First-principles data

Within r2SCAN with the coupling to phonons, LiTb3Ir2 (P-3m1) is found to have an electronic specific heat coefficient γ calculated with r2SCAN of 7.22 mJ/(mol K²).

Within r2SCAN+rVV10, Rb11Bi5O12 (Cm) is found to have a ν_NQR of the highest-frequency ²⁰⁹Bi line of 419.9 MHz.

LaScNi2Bi2 (P-4m2) was studied in r²SCAN, where its shear elastic modulus equals 47 GPa and its E-modulus equals 119 GPa.

cubic GaN (temperature: 300, grain: 20) was studied in Boltzmann equation in r2SCAN, where its average κL at 300 K (BTE, r2SCAN) equals 223.97 W/(m K), its minimum over directions of the lattice thermal conductivity κl at 300 K from r2SCAN Boltzmann transport equals 223.97 W/(m K), its ratio of κL in the most conductive direction to that in the least conductive at 300 K (Boltzmann transport, r²SCAN) equals 1.00, its mean ratio of phonon line width to phonon frequency at 300 K (DFT-BTE, r2SCAN) equals 0.16 %, its proportion of κL due to wave-like phonon tunnelling at 300 K (Boltzmann equation, r2SCAN) equals 0.55 % and its isotropically averaged lattice contribution to the thermal conductivity for a crystallite size of 20 nm at 300 K (DFT, r2SCAN) equals 22.5 W/(m K). In experiments on GaN (P63mc), the thermal conductivity is 2 W/(cm K) (approximate).

Sn2As5 (C2/m) was studied in r²SCAN, where its calculated band gap equals 0.3 eV.

HfAs2S2 (R-3m) was studied in r2SCAN+rVV10, where its crystallographic density Dx equals 5.59 g/cc, its signed distance to the hull of all other phases (positive above) equals 3 meV per atom and its cohesive energy (E_coh) equals 4.87 eV/atom.

Within HSE06, (NO2)W2F13 (P-1) is found to have a calculated minimum vertical gap between the valence and conduction bands of 6.06 eV.

Within r²SCAN, Mg2Cu (Fddd) is found to have a width of the spectral range with hyperbolic behavior of 0.00 eV, a CIELAB chroma of 4, a CIE L* of 95, a CIELAB a* of -1, a CIELAB yellow-blue coordinate b* of 3 and a minimum ħω_p over polarizations of 5.22 eV.

Within r2SCAN+U, Li3CrO4 (P2/c) is found to have a maximum on-site magnetic moment of 0.96 Bohr magnetons, a volume magnetization μ0M of 0.18 T and an energy change from FM to the most stable non-FM ordering of 2 meV per magnetic atom.

the RuIr2 (0001) surface (P6_3/mmc) was studied in r2SCAN+rVV10, where its surface energy γ equals 2.7 J/m².

PdBe4Al (F-43m) was studied in r²SCAN, where its V/N equals 10 Å3/atom.

Mg2VO3 (P-3m1) was studied in r²SCAN, where its shear elastic modulus equals 126 GPa and its E-modulus equals 304 GPa.

SiSeS (I4_1/a) was studied in r²SCAN, where its V/N equals 41 Å3/atom.

AgSbTe3 (R-3m) was studied in r2SCAN+D4, where its ΔHf equals 0.0 eV/atom.

the AlGeP (11-21) surface (P3m1) was studied in r²SCAN (remark: may be polar), where its surface energy γ equals 1.2 J/m².

ZnSc8Ti9N18 (R-3m) was studied in r2SCAN, for the best-conducting or the mean polarisation, where its energy of the lowest-lying plasmon mode for the most conducting or the mean polarization equals 1.82 eV.

Within r2SCAN+rVV10, In2SnTe3 (I4/mmm) is found to have a ΔHf of -0.3 eV/atom.

the InPb4Bi (100) surface (Amm2) was studied in r²SCAN, where its surface energy γ equals 0.2 J/m².

Sc5Hf2N7 (Immm) was studied in PBEsol, where its total magnetic moment per atom equals 0.0 μB per atom.

LuPaO4 (P4/mmm) was studied in HSE06, where its ΔHf equals -3.8 eV/atom.

the half-Heusler HfCoBi (111) surface (no spin) was studied in r2SCAN+rVV10 (remark: may be polar), where its surface energy γ equals 2.0 J/m².

YB (Cmcm) (spin-orbit: if heavy) was studied in anisotropic Eliashberg theory in r2SCAN, where its Tc (anisotropic Eliashberg, r2SCAN, any SOC correction included) equals 1.2 K.

Within at 0 K, the Pockels tensor, V2Mo2O11 (R-3m) is found to have a max. clamped EO coefficient rij of 0.00 pm/V, a maximum clamped electro-optic figure of merit n³r/ε (ε along the field) of 0.00 pm/V and a maximum n³r (clamped) of 0.00 pm/V.

Within r²SCAN, HfTaMo2 (Fm-3m) is found to have a crystallographic density Dx of 13.24 g/cc, a signed distance to the hull of all other phases (positive above) of 95 meV per atom, a cohesive energy (E_coh) of 6.46 eV/atom and a N(EF) of 1.14 per eV per atom.